compound, space group, method, remark, result
ZnIn3AsTe4, P1, hybrid DFT (HSE06), -, computed least direct gap 1.47 eV; computed band gap with spin-orbit coupling 1.19 eV; computed least direct gap with spin-orbit coupling 1.19 eV
strontium ferromolybdate, "P2_1/c, monoclinic", hybrid DFT (HSE06), -, computed least direct gap 0.52 eV
PtSeO3, "C2/m, monoclinic", hybrid DFT (HSE06), -, computed least direct gap 2.14 eV; computed band gap with spin-orbit coupling 2.00 eV; computed least direct gap with spin-orbit coupling 2.03 eV
Sr2ZnN2, "I4/mmm, tetragonal", GW (G0W0@r2SCAN), -, computed least direct gap 1.98 eV; quasiparticle weight at valence top 0.72; quasiparticle weight at conduction bottom 0.78; computed band gap with spin-orbit coupling 1.95 eV; computed least direct gap with spin-orbit coupling 1.95 eV
NaTl2GaF6, "Fm-3m, cubic", hybrid DFT (HSE06), -, computed least direct gap 5.59 eV; computed band gap with spin-orbit coupling 5.38 eV; computed least direct gap with spin-orbit coupling 5.38 eV
K2Bi2SeS3, "P1, triclinic", hybrid DFT (HSE06), -, computed least direct gap 2.08 eV; computed band gap with spin-orbit coupling 1.55 eV; computed least direct gap with spin-orbit coupling 1.55 eV
CsNiCr2O8, "P-1, triclinic", hybrid DFT (HSE06), -, computed least direct gap 1.96 eV
NaCHN4·H2O, Pmma, hybrid DFT (HSE06), -, computed least direct gap 6.08 eV; computed band gap with spin-orbit coupling 6.08 eV
Mg3PuZr2N6, "C2/m, monoclinic", hybrid DFT (HSE06), -, computed least direct gap 1.81 eV
Na2MnCl4, "Cmmm, orthorhombic", r2SCAN+U+rVV10, -, computed least direct gap 4.37 eV
SrCuInP2, "C2/m, monoclinic", hybrid DFT (HSE06), -, computed least direct gap 1.18 eV; computed band gap with spin-orbit coupling 0.91 eV
lithium terbium tetraphosphate, "C2/c, monoclinic", hybrid DFT (HSE06), 4f levels left out, computed least direct gap 8.13 eV
AlTi4Se4S4, "F-43m, cubic", hybrid DFT (HSE06), -, computed least direct gap 1.24 eV
KMnP2Se7, "P1, triclinic", hybrid DFT (HSE06), -, computed least direct gap 0.57 eV
Na2MnNpCl8, "P2/m, monoclinic", r2SCAN+U, -, computed least direct gap 1.43 eV; computed band gap with spin-orbit coupling 1.41 eV
CdS6I2, C2/m, hybrid DFT (HSE06), -, computed least direct gap 2.80 eV; computed band gap with spin-orbit coupling 2.72 eV; computed least direct gap with spin-orbit coupling 2.78 eV
Tl3NbBr2F6, "P-3m1, trigonal", hybrid DFT (HSE06), -, computed least direct gap 2.87 eV; computed band gap with spin-orbit coupling 2.36 eV; computed least direct gap with spin-orbit coupling 2.62 eV
HgMn4Br8, R-3m, hybrid DFT (HSE06), -, computed least direct gap 3.29 eV; computed band gap with spin-orbit coupling 3.16 eV
Ba2Ir3SbO12, "C2, monoclinic", hybrid DFT (HSE06), -, computed least direct gap 1.37 eV
CaNbF7, "P2_1/m, monoclinic", hybrid DFT (HSE06), -, computed least direct gap 6.85 eV; computed band gap with spin-orbit coupling 6.77 eV
C20H14N2O, "P-1, triclinic", r2SCAN+rVV10, -, computed least direct gap 2.47 eV
CsIOF4, "Pnma, orthorhombic", hybrid DFT (HSE06), -, computed least direct gap 6.64 eV; computed band gap with spin-orbit coupling 6.49 eV; computed least direct gap with spin-orbit coupling 6.49 eV
BiCrTaO6, "Cmm2, orthorhombic", r2SCAN+U, -, computed least direct gap 0.58 eV; computed band gap with spin-orbit coupling 0.20 eV
EuYbH2Br2, "P4mm, tetragonal", hybrid DFT (HSE06), -, computed least direct gap 2.54 eV
RuOF2, "P2_1, monoclinic", hybrid DFT (HSE06), -, computed least direct gap 1.75 eV
Fr2OsO3, "P6_3/mmc, hexagonal", r2SCAN+rVV10, -, computed least direct gap 1.91 eV; computed band gap with spin-orbit coupling 1.56 eV
CsLiNbCl6, P-31c, hybrid DFT (HSE06), -, computed least direct gap 1.69 eV
K2Sc2SnSe6, C2/m, hybrid DFT (HSE06), -, computed least direct gap 1.82 eV; computed band gap with spin-orbit coupling 1.28 eV; computed least direct gap with spin-orbit coupling 1.67 eV
NaPaNp2O8, "C2, monoclinic", DFT (r2SCAN), -, computed least direct gap 1.18 eV; computed band gap with spin-orbit coupling 0.97 eV
Ce2AsON, "P3m1, trigonal", hybrid DFT (HSE06), -, computed least direct gap 1.06 eV; computed band gap with spin-orbit coupling 0.93 eV
Sr2(C2HO4)2(C2O4)·2H2O, "P2_1/c, monoclinic", hybrid DFT (HSE06), -, computed least direct gap 4.71 eV; computed band gap with spin-orbit coupling 4.56 eV
Hf3Pd3Sb4, "I-43d, cubic", hybrid DFT (HSE06), -, computed least direct gap 1.26 eV; computed band gap with spin-orbit coupling 0.95 eV; computed least direct gap with spin-orbit coupling 1.15 eV